GaN, Cd–vacancy complex (CdGa–VN), spin magnetic moments of 0 and 1 μB in charge states +2 and +1, respectively by HSE (remark: one charge is never the lowest (negative U); such barriers missed their lab check, and real ones can be far lower) → classical capture barrier from the configuration-coordinate curves (electron capture at charge +2) 0.70 eV, Marcus capture barrier (electron capture at charge +2) 0.82 eV, classical capture barrier from the configuration-coordinate curves (hole capture at charge +1) 0.01 eV, Marcus capture barrier (hole capture at charge +1) 0.01 eV
the gas-phase ion-pair formation e⁻ + RuH → Ru⁺ + H⁻ + e⁻ by r²SCAN-D4//ωB97X-D3(BJ) (remark: not checked against measurements; includes a large, rough spin-orbit shift; an atom's spin-orbit lowering may be too small) → thermochemical threshold energy at 0 K 9.54 eV